First-principles data

amorphous gallium-zinc oxide (1:1 Ga:Zn), O atom (neighbours Zn at 1.94 Å (which has 4 O), Zn at 2.03 Å (4 O), Zn at 2.03 Å (4 O), Zn at 2.06 Å (3 O); 2.98 Å from the defect) at interstitial H (charge -1; as H on metal; nearest metals Zn at 1.7 Å, Zn at 1.8 Å, Zn at 2.3 Å, Zn at 2.4 Å and Zn at 2.7 Å) by r²SCAN (remark: not checked against measurements; a learned potential made the glass; usually not the lowest form at this charge; includes a lasting rearrangement of the glass; without the cell's charged background, about 0.2 eV higher per unit of positive charge; with the core hole its sign may differ) -> initial-state ΔBE(O 1s) vs. the O mean in the defect-free film -0.14 eV, initial-state O 1s core-level shift (CLS) from the same atom's binding energy in the pristine structure 0.65 eV